Calculated properties

crystal; space group; case; method; remark; result
CH2CHCH2* → CH2CCH2* + H* over Ni-terminated δ-Ni2Si(100) (axes b < a < c) in the presence of 1.9 Cl per nm²; -; slab cell with a surface area of 1.05 nm²; RPBE//rev-vdW-DF2; "not checked against measurements; the layer rearranges into a higher form than its reference, and a lower one may exist"; ΔE_rxn (species adsorbed separately) 1.16 eV
a-Al2O3 between two TaN(001) contacts; -; "O atom (bonded to 3 Al at 1.74 to 1.90 Å; 3.6 Å into the amorphous Al2O3 from the electrode's outer plane) in a stack"; r²SCAN; "one small model of the interface; the stack has a lower, rebuilt form"; "Bader atomic charge QB(O) in the electronic ground state -1.74 e; number of electrons gained by the core-ionized atom in bands within ~1 eV of EF 0.00"
the aqueous oxidation of the Si-Si bond of SiF3-SiH2OH (a cluster model of silicon) by H2O2; -; 3 further explicit waters, etchant at 1 mol/L, multistep oxidation; ωB97M-V/C-PCM//B3LYP-D4; "this method missed its lab check; in ωB97M-V/SMD it lies below a neighboring minimum, so is no barrier from that side"; ΔG(separated reactants → TS2) at 25 °C (H transfer) 23.7 kJ/mol
(10-10)-oriented AlN surface, otherwise free of adsorbates; -; "reaction Zn(C2H5)2(g) + NH2* → NH(ZnC2H5)* + C2H6(g) (exchange with a surface group; the two bonds swap partners) at a surface Al atom, next to one H-capped N atom, supercell area 1.23 nm²"; RPBE//r2SCAN+rVV10; not checked against measurements; "reaction energy from separated reactants to separated products -0.87 eV; ΔE (separated reactants → adsorbed products, before desorption) -0.68 eV; desorption energy of the gas-phase product -0.19 eV"
HfZrO4; Pc; Sc on Hf's site next to Ta on Hf's site, polar orthorhombic phase, Hf and Zr in alternate (001) planes, charge -1, spin 1/2, about C1 symmetry, nucleus: Zr with 7 O at 2.04 to 2.26 Å, 3.44 Å from the atom with the most spin; DD-PBE0 on HSE06 geometries; "hardly checked against measurements for such a metal; the isotropic part lacks core polarization"; b(⁹¹Zr) (axial hf coupling, A∥ = a + 2b) -0.50 MHz
gas-phase abstraction Rh(EtCp)(chd) + F → Rh(cyclo[CH2CHCHCHCHCH])(EtCp) + HF; -; chd: 1,3-cyclohexadiene; ωB97X-D3(BJ); -; "C–H bond distance (reacting bond, first reactant) 1.11 Å; Mayer bond order (MBO) of the reactive C–H bond in the first reactant 0.94; atomic charge of Rh in the first reactant from Hirshfeld population analysis 0.33 e; q_Hirshfeld(C) at the reaction site in the first reactant -0.08 e"
reaction PtF2* + H* → PtF* + HF* on the Pt(111) surface; -; -; RPBE//rev-vdW-DF2; this method puts whole depositions too far uphill; ΔE_rxn (species adsorbed separately) -0.98 eV
clean β-Si3N4(0001) surface; -; "F atom (bonded to Si of the surface; F-surface Si 1.59 Å; one of 3 alike) of reacted SF6 (split into F2S (on N) and 4 × F (on Si)), θ = 0.67 nm⁻²"; PBEsol ΔSCF on r2SCAN+rVV10 geometries; "its lab check passed, but had no case like this; the surface is metastable, as it has a lower form; other products may be lower"; binding energy Eb of the fluorine 1s level with respect to the vacuum level of the surface without adsorbates (calibrated to one measured line) 691.47 eV
supported 4-atom Ru cluster on hydroxylated m-HfO2(-111) bearing 2.3 terminal and 2.3 bridging OH groups per square nanometre; -; minimum-energy configuration found, non-reacted with the surface; r2SCAN+rVV10; "this method missed its lab check; rests on an intact structure that is metastable against reacting with the surface"; "energy per atom above the bulk-metal reference 2.88 eV; binding energy per atom relative to free atoms (positive = bound) 3.79 eV; energy to split into supported clusters of 2 and 2 atoms 3.06 eV"
amorphous GaZnO_x (Ga/Zn = 1/5); -; "O atom (bonded to 1 Ga and 2 Zn; 3.34 Å from the defect) (the lower in coupling of 2 such) at interstitial H (charge +1; as a hydroxyl; nearest metals Zn at 2.4 Å, Ga at 2.5 Å, Zn at 2.6 Å, Zn at 2.6 Å and Zn at 2.8 Å)"; HSE06 on r2SCAN geometries; "such values missed their lab check; a learned potential made the glass; includes a lasting rearrangement of the glass"; electric quadrupole coupling constant C_Q of the O-17 nucleus 4.94 MHz
NF3 on the rutile SnO2 (110) surface, bare; -; coverage 0.78 per nm², reacted: split into NO (with O from the surface, unbound) and 3 × F (on Sn), 3 F-N bonds opened; rev-vdW-DF2//r2SCAN+rVV10; "not checked against measurements; depends on the slab's thickness; other products may be lower"; reactive adsorption energy from the gas (negative if exothermic) -5.86 eV
4H-carborundum; -; Re(Si), 4H polytype, charge +1, spin 1, on the quasi-cubic site of Si, about C3v symmetry, nucleus: C with 4 Si at 1.87 to 1.89 Å, 4.38 Å from the atom with the most spin, mean of 6 alike; DD-PBE0 on HSE06 geometries; -; "¹³C Fermi contact term a 1.33 MHz; anisotropic ¹³C HFC A_aniso (A∥ = A_iso + 2A_aniso) 0.38 MHz; Voronoi atomic spin population ρ 0.005 electrons"
F-43m GaSb with [Cd_Ga] = 1.1×10²¹ cm⁻³ (6.25% of Ga sites); -; periodic dopant array, charge state q = 0, cell fixed to the undoped r2SCAN+rVV10 lattice, no SOC; HSE06 on r2SCAN geometries; not checked against measurements; "band velocity at EF normalised to the undoped value after correction for band folding by the dopant array 0.99; Bloch character of the unfolded band at the Fermi energy 85 %; site-projected band weight on Cd (Fermi surface) 3.4 %; percentage contribution of the replaced atom to the undoped band at the Fermi level 1.5 %"
pair of neutral Lu and Re atoms in vacuum; -; unrestricted formalism, lowest electronic state obtained; scalar-relativistic r2SCAN; -; "expectation value of S² at a separation of 0.9 Å 0.00; expectation value of S² at a separation of 1 Å 0.00; expectation value of S² at a separation of 1.1 Å 0.00; expectation value of S² at a separation of 1.2 Å 0.00; expectation value of S² at a separation of 1.3 Å 0.00; expectation value of S² at a separation of 1.4 Å 0.00"
non-crystalline InGaZnO4 formed by cooling at 270 kelvin per picosecond; -; "O atom (bonded to 1 In and 2 Ga; 2.61 Å from the defect) at interstitial H (charge +1; as a hydroxyl; nearest metals Ga at 2.4 Å, Zn at 2.5 Å, Ga at 3.2 Å, Ga at 3.3 Å and In at 3.4 Å)"; r²SCAN; "not checked against measurements; a learned potential made the glass; without the cell's charged background, about 0.2 eV higher per unit of positive charge; with the core hole its sign may differ"; "ΔEB(O 1s, initial state) with respect to the pristine-film O average 0.11 eV; change in the atom's initial-state O 1s binding energy on introducing the defect -0.30 eV"
thermal ALD cycle MoI4 → purge → SiH3N(CH3)2 → purge for Mo5Si3 on the Si-terminated (110) surface of Mo5Si3; -; doses: 10 Pa for 2 s then 100 Pa for 10 s, with 5 s purges; a mean-field microkinetic model on RPBE//rev-vdW-DF2 (worse than guessing on published processes); "this model missed its lab check; growth from the precursor alone may be false; some by-products' volatility is assumed; unlimited, CVD-like growth from an endless supply of gas, off the film's composition"; "net per-cycle Mo growth at 400 °C 5.6 atoms/nm²; net per-cycle Si growth at 400 °C 11 atoms/nm²"
clean (100) facet of ZrN; -; ordered monolayer of the phosphonic acid C12H27O3P (R-PO(OH)2 → RPO3H* + ½ H2, R = dodecyl), 4.77 molecules per square nanometre, with 1 in the computational cell; optB88-vdW on rev-vdW-DF2 geometries; "not checked against measurements; noisy by about 0.05 eV"; work function of the unfunctionalized surface 2.71 eV
pristine W(110); -; "surface W atom (bonded to 10 W, and to Se of the adsorbate; level with the adsorbate-free surface's top heavy atom; one of 3 alike) beside reacted H2Se (split into Se (on W) and 2 × H (on W)), θ = 0.88 nm⁻²"; RPBE ΔSCF on r2SCAN+rVV10 geometries; "its lab check passed, but had no case like this; other products may be lower"; "W 4f7/2 BE (vs. EF, one-point calibration to experiment) 31.23 eV; XPS chemical shift of W 4f7/2 from the substrate component -0.16 eV"
amorphous-phase Ga2O3; -; "Ga atom (with a share of the trapped electrons; neighbours O at 1.93, 1.94 and 2.18 Å; nearest metal Ga at 2.45 Å; 2.33 Å from the defect) at an O vacancy (charge 0; the missing O was bonded to 3 Ga; nearest metals Ga at 2.1 Å, Ga at 2.1 Å, Ga at 2.3 Å, Ga at 3.0 Å and Ga at 3.2 Å)"; LAK ΔSCF on r2SCAN geometries; "not checked against measurements; a learned potential made the glass"; Ga 2p binding energy relative to the average for gallium in the defect-free film 0.03 eV
amorphous InZnO_x (In/Zn = 2/1); -; "O atom (bonded to 2 In and 1 Zn; 2.77 Å from the defect) at interstitial H (charge -1; as H on metal; nearest metals Zn at 2.0 Å, In at 2.0 Å, Zn at 2.0 Å, Zn at 2.3 Å and Zn at 3.1 Å)"; HSE06 on r2SCAN geometries; "such values missed their lab check; a learned potential made the glass; it may ionize in a larger cell; usually not the lowest form at this charge"; electric quadrupole coupling constant C_Q of the O-17 nucleus 4.56 MHz
monoclinic (P21/c) HfO2 with Y on 3.12% of the cation sites and F on 1.56% of the anion sites; -; stress-free, one quasi-random Hf31YO63F cell; HSE; -; "orientationally averaged static dielectric constant, clamped cell 16.8; lowest principal static κ at fixed strain 14.2; intermediate principal component of the static permittivity tensor (clamped) 17.3; highest principal component of the static clamped-strain permittivity 18.9"
gas-phase ligand exchange Ru(C2H5)Cp(CO)2 + SiH2I2 → RuCpI(CO)2 + SiH2ICH2CH3; -; -; PW6B95-D3(BJ)//ωB97X-D3(BJ); not checked against measurements; ΔHr(T = 298 K) -73.8 kJ/mol
aqueous peracetic acid oxidation of Si–H in SiH2(SiH3)-H with HF present, a cluster model of Si; -; 3 extra explicit H2O, preassociated etchant at 1 mol/L, concerted oxidation; ωB97M-V/SMD//B3LYP-D4; "this method missed its lab check; the change with temperature is unreliable"; "Gibbs free energy barrier at 80 °C (largest rise from the reactants or any preceding minimum) 148.4 kJ/mol; decadic logarithm of the Eyring–Polanyi rate per bond in s⁻¹ at 80 °C with the pre-formed etchant complex at 1 mol dm⁻³ -9.1"
nickel monoaluminide (NiAl); Pm-3m, #221; I(i), metastable kick-out configuration, I on an Al site, neighbours 8 Ni and 7 Al, displaced Al forms an Al-on-Ni antisite, Ni relaxed off-lattice, 0.19 Å from nearest ideal Al site; RPBE on rescaled r2SCAN geometries; "not checked against measurements; the lowest interstitial has a host atom off its site, which may take a high barrier to reach; the small cell strains the interstitial, raising its energy"; energy relative to r2SCAN's most stable site (I next to 9 Ni and 6 Al, one Al atom moved onto a site of Ni, host Ni displaced off the lattice sites), without zero-point energy 0.12 eV
a-Al2O3 on (-201)-oriented β-Ga2O3; -; "Ga atom (bonded to 1 H at 1.58 Å and 3 O at 1.88 to 1.93 Å; bonded to the added H; 0.2 Å into the β-Ga2O3 from the interface) at interstitial H (charge -1; 1.1 Å into the amorphous Al2O3 from the interface) in a stack"; HSE06 ΔSCF; "atoms' shifts narrowly missed their lab check; one small model of the interface; the glass has partly ordered"; Ga 2p core-level shift (CLS) referenced to the same atom in the defect-free cell -1.29 eV
GaInAs2; -; Ga recoil, ZB with CuAu ordering, 4 As nearest neighbours, 144-atom cell, 0 K, PKA direction [0.32 -1 -0.62], 23° off the nearest-neighbour bond, straight-line miss distance 1.0 Å at the As atom 2.3 Å ahead, single run at 24.8 eV; r²SCAN; not checked against measurements; excess potential energy ΔE_pot over the pristine lattice at the trajectory's highest-energy snapshot 20.15 eV
gaseous Fe(C4H6); -; name: (butadiene)iron; G0W0@ωB97X-D3(BJ)//ωB97X-D3(BJ); not checked against measurements; "ionisation energy of occupied level 13, counted from the highest, degenerate levels grouped 12.6 eV; ionisation energy of occupied level 14, counted from the highest, degenerate levels grouped 12.8 eV; ionisation energy of occupied level 15, counted from the highest, degenerate levels grouped 12.9 eV; ionisation energy of occupied level 16, counted from the highest, degenerate levels grouped 14.0 eV; ionisation energy of occupied level 17, counted from the highest, degenerate levels grouped 14.1 eV; ionisation energy of occupied level 18, counted from the highest, degenerate levels grouped 14.5 eV"
GaN(10-10) passivated with a single NH2 on every outermost Ga and a single H on every outermost N; -; etch step *NH + HBr(g) → Br (held as an anion, near the surface but with no covalent bond to it) + *NH-H (HBr splitting its H-Br bond), A_cell = 0.99 nm²; rev-vdW-DF2//r2SCAN+rVV10; not checked against measurements; ΔE (separated reactants → product) 0.59 eV
8-formula-unit perovskite BaTiO3 cell containing 1 In in place of Ti and 1 H on interstitial sites; -; lowest-energy configuration found, zero stress, space group P1, pseudocubic axes a ≤ b ≤ c, single-domain response at 0 K and constant strain; r2SCAN+rVV10 with PBEsol's Born charges and ε∞; "this method missed its lab check; functionals disagree over twofold along one direction; the cell is polar, so this may be a frozen ferroelectric's response"; "directionally averaged static relative permittivity εr 38.3; a-axis static dielectric constant 52.6; static dielectric constant along b 37.6; total (ionic + electronic) dielectric constant in the c direction 24.6"
sapphire (aluminum(III) oxide); -; (Ca(Al) + Si(Al)) complex, charge +2, spin 1, about C1 symmetry, nucleus: Al with 6 O at 1.80 to 2.15 Å, 5.86 Å from the atom with the most spin; HSE; the isotropic part lacks core polarization; "²⁷Al isotropic hyperfine coupling constant -12.3 MHz; axial part b of the aluminum-27 hyperfine interaction (A∥ = A_iso + 2b) 0.27 MHz"
moly disilicide (MoSi2); I4/mmm, #139; Mn(i) diffusion; r²SCAN; -; "q_Bader(Mn) at the transition state -0.60 e; Mn magnetic moment at the saddle point 2.45 μB; relaxation volume ΔV_rel at the transition state 21.5 Å³; d_min(Mn-Si) at the TS 2.01 Å; d_min(Mn-Mo) at the TS 2.34 Å"
α-cristobalite SiO2(101) with 4.9 single silanols per nm²; -; "band of the Si-O stretch of O bonded to Hf and Si (mixed with the Hf-O stretch of O bonded to Hf and Si; one mode per cell) at the reacting site before the step O-HfBr3* + NH3 → O-HfBr2(NH2)* + HBr (earlier: HfBr4 binds at O-H and loses Br as HBr), 1.6 nm² cell"; HSE06-D3(BJ); not checked against measurements; IR intensity per cell with the field normal to the surface 400 km/mol